Hf on Ta's site in Ta2N in P-31m (rich limits set by the pure elements or spontaneous vacancies, ignoring other compounds) was studied in r2SCAN (remark: not checked against measurements), where its heat of solution of bulk hafnium at the Ta-rich limit equals -0.69 eV and its heat of solution of bulk hafnium at the N-rich limit equals -2.23 eV. Within HSE06 on r²SCAN geometries, an O atom (bonded to 1 In, 1 Ga and 1 Zn at 1.84 to 2.04 Å) in amorphous In-Ga-Zn oxide (In:Ga:Zn = 1:2:1) (defect-free, quenched sample 8) (remark: such values missed their lab check; a learned potential made the glass) is found to have a ¹⁷O quadrupolar coupling constant C_Q of 5.82 MHz. Within r2SCAN, wurtzite CdS (P63mc) with an Ga-for-Cd substitution level of 2.78%, 5.5×10²⁰ per cm³ (host at its undoped r2SCAN+rVV10 lattice constants, with regularly spaced neutral dopants) (remark: not checked against measurements) is found to have a SOC-induced change in EF − E_CBM (undoped host, rigid-band approximation, same electron concentration) of 0.000 eV. The reaction Si-H + HCl → Si-Cl + H2 of one molecule with one Si-H bond in hydrogenated amorphous silicon, with 10% H (modelled as H12Si108) (at one 1.5 Å bond picked as typical, with the attacked Si bonded to H at 1.50, Si at 2.38, Si at 2.39 and Si at 2.41 Å, and the leaving H to 1 Si, at the transition state) was studied in r²SCAN+rVV10 (remark: a learned potential made the glass), where its imaginary vibrational frequency with the remaining glass atoms frozen equals 118 cm⁻¹, its r(Si_attacked–H_leaving) equals 1.92 angstrom, its separation between the Si under attack and the incoming molecule's Cl equals 2.69 angstrom, its interatomic distance between the reacting molecule's Cl and the migrating H equals 2.08 angstrom and its distance of the transferred hydrogen atom from the leaving hydrogen atom equals 0.80 angstrom. aluminum at the Σ5 (310)[001] symmetric tilt grain boundary in bcc tungsten (solute coverage of one atom per 0.79 nm²) was studied in PBEsol (remark: only its sign in r2SCAN was checked against measurements), where its ΔW_sep per solute atom (Rice-Wang), solute at the most stable site of either fracture surface, negative for embrittlement equals -1.61 eV. Within r2SCAN, an O atom (bonded to 1 In and 3 Zn; 2.93 Å from the defect) at an O vacancy holding two H (charge 0; as two H on metals; the missing O was bonded to 2 In and 2 Zn; nearest metals Zn at 2.1 Å, Zn at 2.1 Å, In at 2.2 Å, In at 2.8 Å and Zn at 3.2 Å) in amorphous indium-zinc oxide (1:5 In:Zn) (remark: not checked against measurements; a learned potential made the glass; with the core hole its sign may differ) is found to have an initial-state O 1s core-level binding energy shift relative to the O average in the defect-free film of 0.60 eV and an initial-state O 1s core-level binding energy shift relative to the same atom in the defect-free structure of 0.03 eV. An In atom (bonded to 5 O; 3.92 Å from the defect) at an O vacancy (charge +2; the missing O was bonded to 4 In; nearest metals In at 2.2 Å, In at 2.6 Å, In at 2.7 Å, In at 2.8 Å and In at 3.6 Å) in amorphous In2O3 was studied in r2SCAN (remark: such values missed their lab check, which had only other elements; a learned potential made the glass; includes a lasting rearrangement of the glass), where its nuclear quadrupole interaction constant C_Q(¹¹⁵In) equals 188 MHz and its electric field gradient asymmetry parameter equals 0.53. Within CCSD(T)//ωB97X-D3(BJ), gas-phase ligand exchange between TiH₂Cl₂ and AlH₃ to form TiH₃Cl and AlH₂Cl (remark: not checked against measurements) is found to have an enthalpy of reaction at 298 K of 51.5 kJ mol⁻¹.